{"compound": "KAm2NbO6", "space_group": "C2/m", "method": "DFT-r2SCAN", "distance between the nearest niobium and oxygen atoms [angstrom]": 1.83, "distance between the nearest americium and oxygen atoms [angstrom]": 2.31, "distance between the nearest potassium and oxygen atoms [angstrom]": 2.59}
{"compound": "TaSiTe", "space_group": "P4/nmm", "method": "r2SCAN+rVV10", "Si–Si nearest-neighbor distance [angstrom]": 2.49, "distance between the nearest tantalum and silicon atoms [angstrom]": 2.63, "distance between the nearest tantalum and tellurium atoms [angstrom]": 2.88}
{"compound": "Cs3AcNb2O8", "space_group": "P-3m1", "method": "DFT-r2SCAN", "distance between the nearest niobium and oxygen atoms [angstrom]": 1.79, "distance between the nearest actinium and oxygen atoms [angstrom]": 2.50, "distance between the nearest cesium and oxygen atoms [angstrom]": 2.82}
{"compound": "Ac2Fe2Si2C", "space_group": "C2/m", "method": "DFT-r2SCAN", "distance between the nearest iron and carbon atoms [angstrom]": 1.82, "distance between the nearest iron and silicon atoms [angstrom]": 2.35, "distance between the nearest actinium and carbon atoms [angstrom]": 2.83}
{"compound": "eta-carbide-type Zr3Zn3O", "method": "DFT-r2SCAN", "distance between the nearest zirconium and oxygen atoms [angstrom]": 2.26, "Zn–Zn nearest-neighbor distance [angstrom]": 2.60}
{"compound": "ScMgSi", "space_group": "I4/mmm", "method": "DFT-r2SCAN", "distance between the nearest scandium and silicon atoms [angstrom]": 2.75, "Mg–Mg nearest-neighbor distance [angstrom]": 2.82}
{"compound": "Li2Mg2Si4O11", "space_group": "P-1", "method": "DFT-r2SCAN", "distance between the nearest silicon and oxygen atoms [angstrom]": 1.58, "distance between the nearest lithium and oxygen atoms [angstrom]": 1.92, "distance between the nearest magnesium and oxygen atoms [angstrom]": 1.98}
{"compound": "CrMn2Ru", "space_group": "P4/mmm", "method": "DFT-r2SCAN", "distance between the nearest chromium and manganese atoms [angstrom]": 2.61, "distance between the nearest manganese and ruthenium atoms [angstrom]": 2.61}
{"compound": "PtAu2Sn6", "space_group": "P-31m", "method": "DFT-r2SCAN", "distance between the nearest platinum and tin atoms [angstrom]": 2.69, "distance between the nearest gold and tin atoms [angstrom]": 2.75}
{"compound": "CaIr5P2", "space_group": "Immm", "method": "DFT-r2SCAN", "distance between the nearest iridium and phosphorus atoms [angstrom]": 2.24, "distance between the nearest calcium and phosphorus atoms [angstrom]": 3.06}
{"compound": "BaSrAl2Ge2", "space_group": "P-3m1", "method": "DFT-r2SCAN", "distance between the nearest aluminum and germanium atoms [angstrom]": 2.49, "distance between the nearest strontium and germanium atoms [angstrom]": 3.39, "distance between the nearest barium and aluminum atoms [angstrom]": 3.55}
{"compound": "Cs2CeO3", "space_group": "Cmc2_1", "method": "DFT-r2SCAN", "distance between the nearest cerium and oxygen atoms [angstrom]": 2.03, "distance between the nearest cesium and oxygen atoms [angstrom]": 2.98}
{"compound": "ScCoRuSn", "space_group": "F-43m", "method": "DFT-r2SCAN", "distance between the nearest cobalt and tin atoms [angstrom]": 2.72, "distance between the nearest scandium and cobalt atoms [angstrom]": 2.72, "distance between the nearest scandium and ruthenium atoms [angstrom]": 2.72}
{"compound": "La4Ag3Zn", "space_group": "Pmm2", "method": "DFT-r2SCAN", "distance between the nearest silver and zinc atoms [angstrom]": 2.93, "Ag–Ag nearest-neighbor distance [angstrom]": 2.96, "distance between the nearest lanthanum and silver atoms [angstrom]": 3.20, "distance between the nearest lanthanum and zinc atoms [angstrom]": 3.23}
{"compound": "Ba2ZnSbTe5", "space_group": "Cmc21", "method": "r2SCAN+rVV10", "distance between the nearest zinc and tellurium atoms [angstrom]": 2.54, "distance between the nearest antimony and tellurium atoms [angstrom]": 2.89, "distance between the nearest barium and tellurium atoms [angstrom]": 3.43}
{"compound": "La2Nb2O5Se2", "space_group": "I4/mmm", "method": "DFT-r2SCAN", "distance between the nearest niobium and oxygen atoms [angstrom]": 1.89, "distance between the nearest lanthanum and oxygen atoms [angstrom]": 2.58, "distance between the nearest niobium and selenium atoms [angstrom]": 2.86}